Computed values

compound; method; low-frequency dielectric constant; expt.
brookite TiO2; PBEsol; 64.3; static permittivity = 78 (brookite, 298 K, at 1 MHz)